DFT results

tetragonal Be₂CuAlTe₄ in I4̄2m was studied in DFT-r2SCAN, where its elastic stiffness constant C13 equals 43.19 GPa, its elastic stiffness constant C33 equals 91.42 GPa, its elastic stiffness constant C44 equals 43.29 GPa, its Poisson's ratio (Hill) equals 0.258, its polycrystalline longitudinal elastic wave velocity v_l equals 4.472 km/s and its isotropic aggregate V_S equals 2.555 km/s.

cubic Fe₄Co₈Ga₃Si in Pm3̄m was studied in PET-OMat-S (machine-learned potential) (remark: without LO-TO splitting), where its maximum zone-center phonon frequency (no LO-TO splitting) equals 328 cm-1.

monoclinic W₂N₃Cl₃ in Pm was studied in r²SCAN+rVV10 (remark: doubtful), where its direction-averaged hole mass m_h (harmonic mean) equals 0.795 m₀.

Within Hartree-Fock, trigonal Hg₂MgSeTe₂ in P3m1 is found to have a computed band gap of 5.92 eV.

Within PET-OMat-S (machine-learned potential), tetragonal ordered Ta₀.₅Nb₀.₅Cr₂Mo in P4̄m2 is found to have a mean atomic volume of 14.3 Å^3/atom.

hexagonal Cd₃PtGa₃Ge₂ in P6̄2m was studied in DFT (LDA) (remark: doubtful), where its average DOS within approximately ±0.2 eV of the Fermi level equals 0.443 states/eV per atom.

fluorite-type NpH₂ ((001) in-plane biaxial strain of +0.8%) was studied in DFT-PBEsol (remark: not the ground state), where its magnetic moment per atom equals 1.28 Bohr magnetons per atom.

Within SevenNet-l3i5 (machine-learned potential), rhombohedral Sc₂SbS in R3̄m is found to have an E_form of -1.43 eV atom⁻¹.